Compound; Space group; System; Functional; Incompressibility [GPa]; measured
Mn-Ni-Al compound MnNi2Al3; P-3m1, no. 164; -; DFT-r2SCAN; 142; -
germanium disulphide; Cmcm, no. 63; -; DFT-r2SCAN; 55; GeS2 (amorphous): bulk modulus 13.5 GPa
spinel MnFe2O4; Fd-3m; -; r2SCAN+U; 172; bulk modulus 185 GPa (spinel)
Hf-Nb-Fe-Rh compound HfNbFe3Rh; P63mc, no. 186; -; DFT-r2SCAN; 173; -
zirconium tin oxide ZrSn2O6; P-31m, no. 162; -; DFT-r2SCAN; 202; -
Cr5Co7Ga4; P-43m; -; DFT-r2SCAN; 188; -
wurtzite Ge0.5Si0.5; -; -; r2SCAN+rVV10; 86; -
manganese tantalum nitride Mn3TaN4; P-43m, no. 215; -; DFT-r2SCAN; 137; -
GeO4Ti; Cmmm, no. 65; -; DFT-r2SCAN; 241; -
SbSnTe; R-3m, no. 166; -; r2SCAN+rVV10; 20; -
lithium titanium phosphide Li8TiP4; P42mc, no. 105; -; DFT-r2SCAN; 45; -
niobium manganese carbide Nb3MnC; P4/nmm, no. 129; -; DFT-r2SCAN; 180; -
Mg2Au; Pnma; no spin; DFT-r2SCAN; 63; -
lanthanum tin antimonide La2SnSb; Cmcm, no. 63; -; r2SCAN+rVV10; 58; -
Co3NiSn3TiZr2; P3m1, no. 156; -; DFT-PBEsol; 153; -
francium potassium antimonide Fr2KSb; P4/nmm, no. 129; -; r2SCAN+rVV10; 14; -
thallium iron iodide TlFeI3; Pnma, no. 62; -; r2SCAN+U+rVV10; 24; -
B3FH4Mg4O6; P2, no. 3; -; r2SCAN+rVV10; 68; -
lithium silver telluride LiAgTe; I-4c2, no. 120; no spin; r2SCAN+rVV10; 40; -
MnNSiTh; P4/nmm, no. 129; -; DFT-r2SCAN; 87; -
lead diselenide; Pa-3, no. 205; -; r2SCAN+rVV10; 43; -
Ni11Ir; P4/nmm; -; DFT-r2SCAN; 225; -
Li-Ni-Pt-Ga compound Li2NiPt6Ga3; I4/mmm, no. 139; -; DFT-PBEsol; 189; -
silver iron sulfide Ag2Fe4S7; P21, no. 4; -; DFT-r2SCAN; 37; -